Calculated properties

transition-state theory on HSE06-D3(BJ)//r2SCAN+rVV10 predicts that the reaction O-H* + RuCp2 → O-Ru(C5H5)* + CpH (RuCp2 = bis(cyclopentadienyl)ruthenium) at a full inhibitor layer of (dimethylamino)trimethylsilane (bound by SiMe3(NMe2) + H* → SiC3H9* + C2H7N; 2.8 per nm²) on OH-terminated amorphous SiO2 (4.1 OH nm⁻²) (1.45 nm² surface unit cell, gas-phase pressure of 10 Pa) (remark: not checked against measurements; one patch of a glass that a learned potential made; the slab has a lower form; with estimated vibrations) has a log10 of the site-normalised net rate (s⁻¹) at 150 °C, parallel reactions not considered of -44.7, a log10 of the site-normalised net rate (s⁻¹) at 250 °C, parallel reactions not considered of -36.3 and a log10 of the site-normalised net rate (s⁻¹) at 350 °C, parallel reactions not considered of -30.6.